Calculated properties

compound & symmetry & system & functional & result & lab value \\
\hline
NaCuF$_{6}$ & #148 & - & DFT (r2SCAN) & calculated density 3.33 g/cm3; energy relative to competing phases 70 meV per atom; E$_{coh}$ per atom 2.83 eV per atom & - \\
P$_{4}$O$_{3}$S$_{6}$ & #11 & - & r²SCAN+D4 & calculated density 2.19 g/cm3; energy relative to competing phases 11 meV per atom & density = 2.13 g/cm³ (monoclinic) \\
LiAgTe2F10 & P2/c & - & r²SCAN+D4 & calculated density 4.57 g/cm3; energy relative to competing phases 13 meV per atom & - \\
HfFeP & #62 & spin-paired calculation & DFT (r2SCAN) & calculated density 10.95 g/cm3; E$_{coh}$ per atom 5.73 eV per atom; density of states at the Fermi energy 0.724 per eV per atom & - \\
Tl$_{2}$TeBr$_{6}$ & #128 & - & r²SCAN+rVV10 & calculated density 5.78 g/cm3; energy relative to competing phases -38 meV per atom; E$_{coh}$ per atom 2.45 eV per atom & - \\
SmZnSb$_{2}$ & #129 & - & DFT (r2SCAN) & calculated density 7.55 g/cm3; energy relative to competing phases 112 meV per atom; density of states at the Fermi energy 0.43 per eV per atom & - \\
K$_{2}$VO$_{2}$(AsO$_{4}$) & #26 & - & DFT (r2SCAN) & calculated density 3.22 g/cm3; energy relative to competing phases -5 meV per atom; E$_{coh}$ per atom 4.74 eV per atom & - \\
LiAl$_{2}$SbO$_{6}$ & #146 & - & DFT (r2SCAN) & calculated density 4.92 g/cm3; energy relative to competing phases 40 meV per atom & - \\
Li3MnNH2 & P4/nmm & - & r²SCAN+rVV10 & calculated density 2.34 g/cm3; E$_{coh}$ per atom 2.99 eV per atom & - \\
ScCr3S6 & R-3 & - & r²SCAN+rVV10 & calculated density 3.61 g/cm3; E$_{coh}$ per atom 4.72 eV per atom & - \\
nickel tellurite & #62 & - & DFT (r2SCAN) & calculated density 6.71 g/cm3; E$_{coh}$ per atom 4.18 eV per atom & - \\
cubic hafnium oxide & #225 & - & DFT (r2SCAN) & calculated density 10.86 g/cm3; energy relative to competing phases 78 meV per atom; E$_{coh}$ per atom 7.77 eV per atom & density = 10.3 g/cm³ (fluorite, high-temperature phase); HfO2 (phase not stated): cohesive energy = 7.815 eV per atom (heats of formation) \\